First-principles data

r²SCAN+U predicts that Cu8Mn7FeO16 (P-1) has a shear elastic modulus of 46 GPa and an elastic modulus (E) of 124 GPa. r²SCAN+rVV10 predicts that Th3MgBi5 (P6_3/mcm) has a minimum anti-site pair energy of 0.98 eV.